{"formula": "rhombohedral Ti7C2N5", "sg": "R-3m", "xc": "GGA-PBEsol", "K_0 [GPa]": 291}
{"formula": "monoclinic NaHf3O6", "sg": "Cm", "xc": "SevenNet-0 (machine-learned potential)", "K_0 [GPa]": 132}
{"formula": "hexagonal Ti4GeN3", "sg": "P6_3/mmc", "xc": "GGA-PBEsol", "K_0 [GPa]": 227}
{"formula": "trigonal Cd5HgSe6", "sg": "P31m", "xc": "r²SCAN", "K_0 [GPa]": 51}
{"formula": "tetragonal Ta5VCr2", "sg": "I4/mmm", "xc": "MACE-MPA-0 (machine-learned potential)", "K_0 [GPa]": 216}
{"formula": "trigonal KMgSbCl6", "sg": "P312", "xc": "HSE", "K_0 [GPa]": 16}
{"formula": "D019 WIr3", "sg": "P63/mmc", "xc": "GGA-PBEsol", "K_0 [GPa]": 387}
{"formula": "ScRuNiZn", "sg": "F-43m", "xc": "GGA-PBEsol", "K_0 [GPa]": 158}
{"formula": "Hf5In3", "sg": "P4/mmm", "xc": "GGA-PBEsol", "K_0 [GPa]": 102}
{"formula": "WRuCu2Al6", "sg": "Amm2", "xc": "GGA-PBEsol", "K_0 [GPa]": 146}
{"formula": "monoclinic Rb3Lu2ScPo6", "sg": "C2/m", "xc": "LC-ωPBE", "K_0 [GPa]": 30}
{"formula": "Mg3RuPd2In2Ge", "sg": "Amm2", "xc": "GGA-PBEsol", "K_0 [GPa]": 100}
{"formula": "Ti2Ta", "sg": "P6/mmm", "xc": "EAM (force field)", "K_0 [GPa]": 120}
{"formula": "monoclinic LaYSiO5", "sg": "Pc", "xc": "SevenNet-0 (machine-learned potential)", "K_0 [GPa]": 91}
{"formula": "Rb2NaP", "sg": "P63/mmc", "xc": "GGA-PBEsol", "K_0 [GPa]": 16}
{"formula": "tetragonal BaMgAg", "sg": "I4/mmm", "xc": "PET-OMAD-S (machine-learned potential)", "K_0 [GPa]": 23}